Calculated properties

crystal & symmetry & case & method & remark & result \\
\hline
Sc2Ge2S5 & - & Hf substituting for Sc in a sheet, 25% Hf & rev-vdW-DF2 & - & theoretical widest gap near the Fermi level 0.430 eV; theoretical gap between filled and empty levels 0.000 eV \\
rock-salt TiN & Fm-3m & neutral N vacancy, 32-atom cell & r²SCAN & - & mean outward shift of the defect site's first shell of neighbours 0.070 Å; largest shift of a host atom 0.070 Å \\
rhombohedral Li2NbBiO6 & R3 & Sn dopant on a Bi site (SnBi), 1 in 4 & DFT-LDA & - & substitution energy -0.71 eV \\
monoclinic CsTl3Pb4Br12 & Pm & - & GGA-PBE & - & formation energy -1.11 eV per atom \\
L12 TiCo3 & Pm-3m & (111) surface, 4.1 Å film & MEAM (force field) & - & surface energy 2.26 J/m² \\
tetragonal Ba2Ca2Hf3TiO12 & P-4 & - & PBE+U & - & hole mass (harmonic mean over directions) 1.232 m_e \\
rhombohedral Na4HgP2 & R-3m & neutral vacancy on the Na sublattice (VNa) (10-fold site), 28-atom cell, from the pure elements & GGA-PBEsol & doubtful & formation energy 1.73 eV \\
Sb4Se3Te3 & Pm & sheet, 1 layer & PBE+D3(BJ) & doubtful & electron affinity 4.63 eV \\
trigonal Ge3Si & P3m1 & neutral vacancy on the Ge sublattice (VGe) (site 4 of 9), 36-atom cell & GGA-PBE & doubtful: the moment doesn't fit the electron count, so bands are partly filled on this k-mesh & net spin moment of the cell 0.586 μB; largest spin moment on one atom 0.078 μB \\
rhombohedral GeSi3 & R3m & neutral Ge self-interstitial (Ge_i), under +1% of biaxial strain in the (0001) plane ({111} on the underlying cubic axes), 52-atom cell, Si-rich & r²SCAN & doubtful: it includes the strain energy of another functional's geometry & formation energy 4.28 eV \\
hexagonal NbWS2Se2 & P-6m2 & Bi dopant on a W site (BiW), 1 in 4 & GFN1-xTB (tight binding) & doubtful: it relaxed to a cell whose proportions differ from the given one's by over 8% & density of states within about 0.4 eV of the Fermi level 0.673 states/eV per atom \\
rhombohedral ZrSi5C6 & R3 & - & HSE06@PBE & - & theoretical widest gap near the Fermi level 2.085 eV; theoretical gap between filled and empty levels 2.085 eV \\